compound  space group  theory  result  lab value
CdI2-type hafnium disulfide  -  DFT (r2SCAN)  average electronic contribution to the dielectric constant 7.50; average static dielectric constant 24.2; average polar optical phonon energy ħω_po 36 meV; average phonon energy ⟨ħω⟩ 27 meV  electronic permittivity = 5.3 (CdI2 type, in the basal plane, 298 K, infrared reflectance), static permittivity = 20.5 (CdI2 type, in the basal plane, 298 K, from oscillator fit to reflectance, infrared reflectance)
Ag₂CdSnSe₂S₂  C2  r2SCAN+rVV10 and r2SCAN  average electronic contribution to the dielectric constant 7.97  -
BaSrInSbO₆  F-43m  DFT (r2SCAN)  average electronic contribution to the dielectric constant 4.04  -
Ag₂HPO₄ (silver hydrogen phosphate)  P3₁12  DFT (r2SCAN)  average electronic contribution to the dielectric constant 3.50  -
LaInSe2  Amm2  r2SCAN+rVV10 and r2SCAN  average electronic contribution to the dielectric constant 15.24  -
BeBr₂ (beryllium bromide)  Ibam  DFT (r2SCAN)  average electronic contribution to the dielectric constant 3.00; average static dielectric constant 4.0; average polar optical phonon energy ħω_po 66 meV; average phonon energy ⟨ħω⟩ 28 meV  -
BaMoO₄ (barium molybdate)  Pnma  DFT (r2SCAN)  average electronic contribution to the dielectric constant 3.25  -
K₃O(NO₂)  I4cm  DFT (r2SCAN)  average electronic contribution to the dielectric constant 5.19  -
CuGa₂AsTe₂  I-4m2  r2SCAN+rVV10 and r2SCAN  average electronic contribution to the dielectric constant 12.34  -
CaZnSnF6  P312  DFT (r2SCAN)  average electronic contribution to the dielectric constant 2.68  -
ordered Mg₀.₂₅Hg₀.₇₅Te  P-43m  r2SCAN+rVV10 and r2SCAN  average electronic contribution to the dielectric constant 10.69  -
Bi₂Se₂S  R-3m  r2SCAN+rVV10 and r2SCAN  average electronic contribution to the dielectric constant 14.18  -